DFT results

Crystal & Space group & System & Method & Remark & Result \\
\hline
WO3 with an amorphous structure & - & reaction W-O + HF → W-F + H-O of one molecule with one W-O bond, site selected as typical, W–O distance 1.94 Å, first shell of 6 O for the attacked W and 2 W for the leaving O, W–O–W = 121° & rev-vdW-DF2 on r2SCAN+rVV10 geometries & not checked against measurements; a learned potential made the glass; its cells are open ones, with large voids; the search is unsure in glasses with a metal & energy of the molecule beside the bond before it reacts (relative to the free gas and the empty glass) -0.28 eV \\
hydroxylated wurtzite ZnO(0001), with 5.6 bridging OH per nm² & - & C atom (bonded to H, N and C; one of 2 alike) of intact adsorbed pyridine, coverage 0.92 per nm² & r2SCAN on r2SCAN+rVV10 geometries & the slab has an unscreened polarization field; a bond of the surface opens & Bader charge of C (ground state) 0.49 e; range of the initial-state C 1s shifts over the like atoms (highest less lowest) 0.17 eV \\
zinc-blende gallium(III) arsenide & No. 216 & vacancy-H pair (Vac_As–H_i), spin state with total moment 0 μB for defect charge +2 and 1 μB for defect charge +1, metastable form of the defect at charge +1 & hybrid DFT (HSE06) & one charge is never the lowest (negative U); such values missed their lab check & relaxation energy (charge +2, from the geometry of charge +1) 0.56 eV; relaxation energy (charge +1, from the geometry of charge +2) 0.42 eV \\
RhAl(110) slab with one Ir atom substituted at the Rh site 0.2 Å below its Al/Rh-terminated surface & - & - & BEEF-vdW on rescaled rev-vdW-DF2 geometries & the same calculation in rev-vdW-DF2 missed its lab check on pure metals; reference state: run without spin, though it may be magnetic & segregation energy (from the like site 4.3 Å deep, negative if this site is favored) 0.00 eV \\
zinc-blende indium(III) phosphide & - & substitutional Re impurity at the In site (Re_In), charge-state-specific ground-state geometry & DD-r2SCAN & - & transition level above valence band (+2/+1) 0.27 eV; pressure coefficient of the transition level's height above the valence band (+2/+1) -30 meV/GPa; pressure coefficient of the transition level's depth below the conduction band (+2/+1) 118 meV/GPa \\
H/Si(111) at a coverage of one H on every top-layer Si atom & - & etch step (*Si)GeCl3 + HF(g) + H2O(g) → *SiH + GeCl3F(g) + H2O(g) (HF breaking the last Ge-Si back bond, with H2O as the proton's relay), 1.15 nm² supercell & transition-state theory on RPBE//r2SCAN+rVV10 & r2SCAN+rVV10 missed its lab check on barriers & log10 of the rate constant of crossing the barrier in s⁻¹ (from the adsorbed state, 25 °C) -36.6; log10 of the rate constant of crossing the barrier in s⁻¹ (from the adsorbed state, 250 °C) -16.4 \\
CH3CH2I coadsorbed with acac on Ru(0001) (acac preadsorbed at 2.5 nm⁻²) & - & 1.59 nm² cell, acac: acetylacetonate & optB88-vdW//rev-vdW-DF2 & the same calculation in rev-vdW-DF2 missed its lab check on clean surfaces; the clean surface's cell may differ in width & change in adsorption energy from the clean surface (positive if weaker) -0.12 eV \\
hydrolytic cleavage of the aluminum–nitrogen bond of the AlN model compound AlCl2(H2O)-NH2 by H2O in an aqueous medium & - & hydrolysis in pure H₂O, 3 explicit waters in addition to the reactants & PBE0-D3(BJ)/SMD//B3LYP-D4 & this method missed its lab check; the metal has fewer neighbors than in many solids, so may react far more easily than its film; the metal may hold too few waters; ωB97M-V's barriers on metals are below measured ones & Gibbs energy barrier at 25 °C (largest rise from the reactants or any minimum reached first) 32.2 kJ/mol; log10 of the Eyring rate per bond in s⁻¹ (25 °C, in pure water) 7.1 \\